First-principles data

Crystal & System & Method & Remark & ε(+1/0) − E$_{VBM}$ (orthorhombic Hf$_{0.5}$Zr$_{0.5}$O$_{2}$) [eV] & ε(0/-2) − E$_{VBM}$ (orthorhombic Hf$_{0.5}$Zr$_{0.5}$O$_{2}$) [eV] \\
\hline
V_O near the interface of orthorhombic Hf$_{0.5}$Zr$_{0.5}$O$_{2}$ with its (100) face on amorphous SiO$_{2}$ & 1.8 Å from interface 2 on the o-Hf$_{0.5}$Zr$_{0.5}$O$_{2}$ side, site with 1 Hf and 2 Zr neighbours & TASK & one site in one model; the same calculation in HSE06 missed its lab check & 3.63 & 4.52 \\